First-principles data

[r²SCAN] Sr3Cu2Sn7 (space group No. 65): interband ε2 (3 eV) = 13, interband ε2 (5 eV) = 4.9
[r²SCAN] ZrNi2Au (space group No. 119): interband ε2 (0.5 eV) = 0.22, interband ε2 (0.75 eV) = 4.6, interband ε2 (1 eV) = 16, interband ε2 (1.25 eV) = 19, interband ε2 (1.5 eV) = 22, interband ε2 (2 eV) = 29
[r²SCAN] YSc5Ni6 (space group No. 65): interband ε2 (0.5 eV) = 13, interband ε2 (0.75 eV) = 16, interband ε2 (1 eV) = 17, interband ε2 (1.25 eV) = 12, interband ε2 (1.5 eV) = 8.2, interband ε2 (2 eV) = 7.0
[r²SCAN] Mg4Pt15Sn (space group No. 123): interband ε2 (3 eV) = 13, interband ε2 (5 eV) = 6.1
[r²SCAN] SrLa2B18 (space group No. 123): interband ε2 (0.5 eV) = 4.3, interband ε2 (0.75 eV) = 17, interband ε2 (1 eV) = 4.3, interband ε2 (1.25 eV) = 1.9, interband ε2 (1.5 eV) = 0.95, interband ε2 (2 eV) = 0.99
[r²SCAN] ZrNiSiP (space group P4/nmm): interband ε2 (0.5 eV) = 46, interband ε2 (0.75 eV) = 41, interband ε2 (1 eV) = 33, interband ε2 (1.25 eV) = 29, interband ε2 (1.5 eV) = 26, interband ε2 (2 eV) = 18
[r²SCAN] Sc3RhGa5 (space group No. 38): interband ε2 (3 eV) = 16, interband ε2 (5 eV) = 9.3
[r²SCAN] LaTi2Rh2 (space group I4/mmm): interband ε2 (3 eV) = 15, interband ε2 (5 eV) = 10
[r²SCAN] Fe2IrAl (space group No. 216): interband ε2 (0.5 eV) = 33, interband ε2 (0.75 eV) = 23, interband ε2 (1 eV) = 16, interband ε2 (1.25 eV) = 16, interband ε2 (1.5 eV) = 19, interband ε2 (2 eV) = 29
[r²SCAN] Mg13Ga16 (space group I-43m): interband ε2 (0.5 eV) = 178, interband ε2 (0.75 eV) = 136, interband ε2 (1 eV) = 101, interband ε2 (1.25 eV) = 88, interband ε2 (1.5 eV) = 66, interband ε2 (2 eV) = 34
[r²SCAN] Ni2Pt (space group No. 71): interband ε2 (0.5 eV) = 70, interband ε2 (0.75 eV) = 43, interband ε2 (1 eV) = 37, interband ε2 (1.25 eV) = 38, interband ε2 (1.5 eV) = 36, interband ε2 (2 eV) = 23
[r²SCAN] Sr2CaSn8 (space group No. 12): interband ε2 (3 eV) = 15, interband ε2 (5 eV) = 5.1